Simulation summary

- SrCa2O3 in P-3m1, trigonal, Si interstitial: the study of a defect (r2SCAN, against HSE06's band edges) ΔEf of the defect at midgap under optimal growth conditions for its formation 1.89 eV, formation energy of the interstitial with the Fermi level at midgap, referenced to the pure element 1.41 eV
- Si2Se in Cmcm, orthorhombic, Ni interstitial: the study of a defect (r2SCAN+rVV10, against HSE06's band edges) ΔEf of the defect at midgap under optimal growth conditions for its formation 1.63 eV, formation energy of the interstitial with the Fermi level at midgap, referenced to the pure element 0.54 eV
- InAl2As3 in Cc, Li on In's site: the study of a defect (r2SCAN+rVV10, against HSE06's band edges) ΔEf of the defect at midgap under optimal growth conditions for its formation 0.97 eV, defect formation energy E_f (most stable site, EF at mid-gap, growth conditions favoring the defect) 0.97 eV
- Ag2HgGeTe2S2 in C2, monoclinic, Zn interstitial: the study of a defect (r2SCAN+rVV10, against HSE06's band edges) ΔEf of the defect at midgap under optimal growth conditions for its formation 1.25 eV, formation energy of the interstitial with the Fermi level at midgap, referenced to the pure element -0.10 eV
- HfZr3O8 in I-42m, tetragonal, Ag interstitial: the study of a defect (r2SCAN, against HSE06's band edges) ΔEf of the defect at midgap under optimal growth conditions for its formation 4.94 eV, E_f(Ag_i) at EF = E_VBM + Eg/2 with μ_Ag at its elemental value 4.94 eV
- hexagonal Al4SiC4, Rh interstitial: the study of a defect (r2SCAN, against HSE06's band edges) ΔEf of the defect at midgap under optimal growth conditions for its formation 5.45 eV, formation energy of the interstitial with the Fermi level at midgap, referenced to the pure element 3.51 eV
- Hg3CdSe4 in Pmn21, interstitial Be: the study of a defect (r2SCAN, against HSE06's band edges) ΔEf of the defect at midgap under optimal growth conditions for its formation 0.22 eV, formation energy of the interstitial with the Fermi level at midgap, referenced to the pure element -1.13 eV
- strontium dialuminate in C2/c, monoclinic, Al-site Ni: the study of a defect (r2SCAN, against HSE06's band edges) ΔEf of the defect at midgap under optimal growth conditions for its formation 1.14 eV
- monoclinic hafnium oxide, P interstitial: the study of a defect (r2SCAN, against HSE06's band edges) ΔEf of the defect at midgap under optimal growth conditions for its formation 3.93 eV, formation energy of the interstitial with the Fermi level at midgap, referenced to the pure element 3.93 eV
- PdGe64 in R-3m, rhombohedral, H interstitial: the study of a defect (r2SCAN, against HSE06's band edges) ΔEf of the defect at midgap under optimal growth conditions for its formation 1.74 eV
- In3Ga5O12 in Ia-3d, cubic, F interstitial: the study of a defect (r2SCAN, against HSE06's band edges) ΔEf of the defect at midgap under optimal growth conditions for its formation 2.08 eV, formation energy of the interstitial with the Fermi level at midgap, referenced to the pure element -0.75 eV
- Mg2TeSe in R3m, rhombohedral, Te-site Ge: the study of a defect (r2SCAN+rVV10, against HSE06's band edges) ΔEf of the defect at midgap under optimal growth conditions for its formation 2.19 eV